DFT results

We ran SevenNet-l3i5 (machine-learned potential) on VNiGe (P-62m) and found that its ΔHf is -0.35 eV atom⁻¹.
We ran MACE-MPA-0 (machine-learned potential) on HfMo6P4 (P-6m2) and found that its ΔHf is -0.64 eV atom⁻¹.
We ran HSE on SnAl2PtO6 (R3, rhombohedral) and found that its ΔHf is -1.68 eV atom⁻¹.
We ran vdW-DF-cx on C2HgN2O2 (Cmce) and found that its ΔHf is 0.37 eV atom⁻¹. Measurements on it find a formation enthalpy of 0.397 eV/atom (298 K, mercury fulminate).
When Mo4Ru5Al (P4/mmm) is calculated with PET-OMat-S (machine-learned potential), the ΔHf is -0.08 eV atom⁻¹.
We ran HSE on CO (F-43m, cubic) (remark: doubtful: it includes the strain energy of another functional's geometry) and found that its ΔHf is 2.74 eV atom⁻¹.
We ran vdW-DF-cx on TiY2CaP4 (P2/m, monoclinic) (remark: doubtful: it includes the strain energy of another functional's geometry) and found that its ΔHf is -1.38 eV atom⁻¹.
When VTl2SCl5 (I4mm, tetragonal) is calculated with PET-MAD-S 1.6 (machine-learned potential), the ΔHf is -1.20 eV atom⁻¹.